Simulation summary

LAK gives trigonal Cd3Ga3Si2SbO14 (space group P321) a median optical transition energy of 10.87 eV. WC predicts that trigonal Mg4ZnHgAs4 (space group P3m1) has a median optical transition energy of 2.772 eV.